First-principles data

| compound | symmetry | system | functional | result |
|---|---|---|---|---|
| tetragonal Ni2PtCoSi4 | I4mm, No. 107 | ordered I4mm structure with 20% unlike-atom pairs | DFT (r2SCAN) | density of states within about 0.4 eV of the Fermi level 0.315 states/eV per atom; energy relative to the I4mm order with 100% unlike pairs 1.902 meV/atom |
| trigonal Ta2Hf2S5Se3 | P3m1, No. 156 | external pressure of 6 GPa | DFT (LDA) | density of states within about 0.4 eV of the Fermi level 0.353 states/eV per atom |
| monoclinic Pd6NbTa | P21/m, No. 11 | external pressure of 8 GPa | DFT (r2SCAN) | density of states within about 0.4 eV of the Fermi level 0.510 states/eV per atom |
| hexagonal Sn2AuNi3 | P63/mmc, No. 194 | biaxially strained by +1.5% in the (0001) plane | LAK | density of states within about 0.4 eV of the Fermi level 0.533 states/eV per atom |
| LaFe3O4 | Pm-3n | - | DFT-PBEsol | density of states within about 0.4 eV of the Fermi level 0.856 states/eV per atom; spin polarisation near the Fermi level -49.16 %; largest spin moment on one atom 2.238 μB |
| tetragonal Ag3Ba2YO6 | P4/mmm, No. 123 | external pressure of 4 GPa | r²SCAN-L | density of states within about 0.4 eV of the Fermi level 0.113 states/eV per atom |
| NiCu4 | P42/m | - | LDA (VWN) | density of states within about 0.4 eV of the Fermi level 0.509 states/eV per atom |
| In2Ga5Bi7 | R3m | - | DFT-PBEsol | density of states within about 0.4 eV of the Fermi level 0.143 states/eV per atom |